Task: estimate the r²SCAN result for Ti6O2N (Pnnm).
Answer: number of electrons in occupied 3d states per Ti atom 2.8, occupied Ti 3d band centre relative to E_F -1.74 eV, number of electrons in occupied 2p states per O atom 4.9, occupied O 2p band centre relative to E_F -7.31 eV, number of electrons in occupied 2p states per N atom 4.2 and occupied N 2p band centre relative to E_F -5.21 eV

Q: What does r²SCAN give for NASICON-type RbSn2P3O12?
A: The NN P–O separation is 1.53 Å, the NN Sn–O separation is 2.02 Å and the NN Rb–O separation is 2.80 Å.